Computed values

MnFe<sub>2</sub>TcO<sub>6</sub> in Pc (transition: Néel) was studied in r²SCAN linear response, mean field, where its mean-field Néel temperature by linear response equals 932 K.
SrTiGeO<sub>5</sub> in C2/c was studied in r2SCAN, where its shear modulus equals 49 GPa and its Young's modulus equals 131 GPa.
Within r2SCAN, Ag2RuNbO6 in R-3 is found to have a volume of 11.6 Å³/atom.
Within r2SCAN, Ca2IrAu in Fm-3m is found to have a net moment of 0.00 μB/atom.